PET-OMat-S (machine-learned potential) gives CdPb3Sn2Se4Te2 [C2] (remark: doubtful: the cell and its end members may not have kept one structure) an energy of mixing from Pb2SnSe2Te and Cd2SnSe2Te in the Immm structure of 4.446 meV/atom.